Computed values

[GGA-PBEsol] Ruddlesden-Popper Sr3Ti2O7 with 4 Ba for Sr in 2 formula units, lowest arrangement found, stress-free, space group Fmm2 (remark: not checked against measurements): lowest zone-center optical phonon (24-atom cell, no LO-TO splitting) = 71 cm-1, highest zone-center optical phonon (24-atom cell, no LO-TO splitting) = 780 cm-1
[GGA-PBEsol] perovskite SrHfO3 with 1 Sc for Hf and 1 Ta for Hf in 8 formula units, lowest arrangement found, stress-free, space group P-1 (remark: not checked against measurements): lowest zone-center optical phonon (40-atom cell, no LO-TO splitting) = 67 cm-1, highest zone-center optical phonon (40-atom cell, no LO-TO splitting) = 816 cm-1
[GGA-PBEsol] anatase TiO2 supercell of 8 formula units with 2 Sc substituting for Ti and 2 Cl for O, stress-free P1 structure, lowest-energy arrangement identified (remark: not checked against measurements): lowest zone-center optical phonon (24-atom cell, no LO-TO splitting) = 47 cm-1, highest zone-center optical phonon (24-atom cell, no LO-TO splitting) = 840 cm-1
[GGA-PBEsol] perovskite SrHfO3 supercell of 8 formula units with 1 Hf replaced by Ga and another 1 by Nb, lowest in energy of the arrangements tried, relaxed to σ_ij = 0, P-1 space group (remark: not checked against measurements): lowest zone-center optical phonon (40-atom cell, no LO-TO splitting) = 68 cm-1, highest zone-center optical phonon (40-atom cell, no LO-TO splitting) = 822 cm-1
[GGA-PBEsol] a (100) superlattice of rutile TiO2 and GeO2, 2 and 2 cation planes in turn, stress-free, space group Pmn21 (remark: not checked against measurements): lowest zone-center optical phonon (24-atom cell, no LO-TO splitting) = 95 cm-1, highest zone-center optical phonon (24-atom cell, no LO-TO splitting) = 803 cm-1
[GGA-PBEsol] rutile TiO2, (111) film strained 50% of the way to the lattice of SnO2, space group Cc (remark: not checked against measurements): lowest zone-center optical phonon (24-atom cell, no LO-TO splitting) = 31 cm-1, highest zone-center optical phonon (24-atom cell, no LO-TO splitting) = 774 cm-1
[GGA-PBEsol] Dy-doped anatase TiO2 with 2 Dy substituting for Ti and 1 oxygen vacancy per 16 formula units, stress-free P1 structure, lowest-energy arrangement identified (remark: not checked against measurements; the anatase cell is probably only metastable): lowest zone-center optical phonon (47-atom cell, no LO-TO splitting) = 52 cm-1, highest zone-center optical phonon (47-atom cell, no LO-TO splitting) = 861 cm-1
[GGA-PBEsol] LaYO3 in its perovskite form, Pnma (No. 62), relaxed to zero stress (remark: not checked against measurements): lowest zone-center optical phonon (20-atom cell, no LO-TO splitting) = 61 cm-1, highest zone-center optical phonon (20-atom cell, no LO-TO splitting) = 604 cm-1
[GGA-PBEsol] Ruddlesden-Popper Sr2TiO4 supercell (4 f.u.) in which Zr replaces 1 of the Ti atoms, space group P4/m, zero stress (remark: not checked against measurements): lowest zone-center optical phonon (28-atom cell, no LO-TO splitting) = 42 cm-1, highest zone-center optical phonon (28-atom cell, no LO-TO splitting) = 834 cm-1
[GGA-PBEsol] rutile SnO2, stress-free, space group P42/mnm (remark: not checked against measurements): lowest zone-center optical phonon (24-atom cell, no LO-TO splitting) = 97 cm-1, highest zone-center optical phonon (24-atom cell, no LO-TO splitting) = 733 cm-1
[GGA-PBEsol] anatase-phase TiO2, (101) epilayer with -3% biaxial strain, sp. gr. C2/m (remark: not checked against measurements): lowest zone-center optical phonon (24-atom cell, no LO-TO splitting) = 63 cm-1, highest zone-center optical phonon (24-atom cell, no LO-TO splitting) = 839 cm-1
[GGA-PBEsol] anatase TiO2 co-doped with 1 In substituting for Ti and 1 interstitial Li per 8 formula units, lowest-energy arrangement identified, zero stress, space group Cm (No. 8) (remark: not checked against measurements): lowest zone-center optical phonon (25-atom cell, no LO-TO splitting) = 31 cm-1, highest zone-center optical phonon (25-atom cell, no LO-TO splitting) = 792 cm-1
[GGA-PBEsol] rutile TiO2 with 1 Be for Ti and 1 interstitial Be in 8 formula units, lowest arrangement found, stress-free, space group P1 (remark: not checked against measurements; the rutile cell is partly reconstructed): lowest zone-center optical phonon (25-atom cell, no LO-TO splitting) = 39 cm-1, highest zone-center optical phonon (25-atom cell, no LO-TO splitting) = 882 cm-1
[GGA-PBEsol] perovskite SrHfO3 with 6 Sr replaced by Ca in a supercell of 8 formula units, one SQS supercell relaxed to zero stress, P21/m symmetry (remark: not checked against measurements): lowest zone-center optical phonon (40-atom cell, no LO-TO splitting) = 58 cm-1, highest zone-center optical phonon (40-atom cell, no LO-TO splitting) = 795 cm-1
[GGA-PBEsol] rutile TiO2 with 6 Sn for Ti in 8 formula units, one quasi-random cell, stress-free, space group Cm (remark: not checked against measurements): lowest zone-center optical phonon (24-atom cell, no LO-TO splitting) = 83 cm-1, highest zone-center optical phonon (24-atom cell, no LO-TO splitting) = 748 cm-1
[GGA-PBEsol] perovskite SrTiO3 with 4 Sr replaced by Ba in a supercell of 8 formula units, one quasi-random cell, (001) film clamped to the lattice of SrVO3, space group P42mc (remark: not checked against measurements; for one orientation of the dopants): lowest zone-center optical phonon (40-atom cell, no LO-TO splitting) = 80 cm-1, highest zone-center optical phonon (40-atom cell, no LO-TO splitting) = 835 cm-1
[GGA-PBEsol] rutile TiO2 with 2 La for Ti and 1 O vacancy in 8 formula units, lowest arrangement found, stress-free, space group P1 (remark: not checked against measurements; the rutile cell is probably only metastable; the rutile cell is partly reconstructed): lowest zone-center optical phonon (23-atom cell, no LO-TO splitting) = 86 cm-1, highest zone-center optical phonon (23-atom cell, no LO-TO splitting) = 837 cm-1
[GGA-PBEsol] Sc-substituted rutile TiO2 (8-f.u. supercell, 2 Sc_Ti, 1 oxygen vacancy), zero-stress geometry, most favorable configuration found, SG Imm2 (remark: not checked against measurements): lowest zone-center optical phonon (23-atom cell, no LO-TO splitting) = 110 cm-1, highest zone-center optical phonon (23-atom cell, no LO-TO splitting) = 815 cm-1
[GGA-PBEsol] Zr-doped rutile TiO2 (1 Zr replacing Ti in 8 formula units), (101)-oriented film, in-plane lattice constants fixed to those of RuO2, space group P-1 (remark: not checked against measurements; for one orientation of the dopants): lowest zone-center optical phonon (24-atom cell, no LO-TO splitting) = 24 cm-1, highest zone-center optical phonon (24-atom cell, no LO-TO splitting) = 833 cm-1
[GGA-PBEsol] anatase-phase TiO2/SiO2 superlattice with (100) interfaces, layers alternately 1 and 1 cation planes thick, unstressed cell, SG P21/m (remark: not checked against measurements): lowest zone-center optical phonon (24-atom cell, no LO-TO splitting) = 127 cm-1, highest zone-center optical phonon (24-atom cell, no LO-TO splitting) = 881 cm-1
[GGA-PBEsol] SrHfO3 in its perovskite form, orthorhombic Pnma film, (001) epitaxy, isotropic in-plane strain +3% (remark: not checked against measurements): lowest zone-center optical phonon (20-atom cell, no LO-TO splitting) = 64 cm-1, highest zone-center optical phonon (20-atom cell, no LO-TO splitting) = 783 cm-1
[GGA-PBEsol] rutile-type TiO2–SiO2 superlattice with (100) interfaces, layers alternately 7 and 1 cation planes thick, unstressed cell, SG P2/m (remark: not checked against measurements): lowest zone-center optical phonon (48-atom cell, no LO-TO splitting) = 66 cm-1, highest zone-center optical phonon (48-atom cell, no LO-TO splitting) = 852 cm-1
[GGA-PBEsol] perovskite BaTiO3 supercell of 8 formula units with 1 Ti replaced by Mg and another 2 by Ta, lowest-energy arrangement identified, zero stress, space group Cm (No. 8) (remark: not checked against measurements): lowest zone-center optical phonon (40-atom cell, no LO-TO splitting) = 86 cm-1, highest zone-center optical phonon (40-atom cell, no LO-TO splitting) = 803 cm-1
[GGA-PBEsol] rutile TiO2 with 1 Pb for Ti and 2 interstitial H in 8 formula units, lowest arrangement found, stress-free, space group Cm (remark: not checked against measurements): lowest zone-center optical phonon (26-atom cell, no LO-TO splitting) = 50 cm-1, highest zone-center optical phonon (26-atom cell, no LO-TO splitting) = 3486 cm-1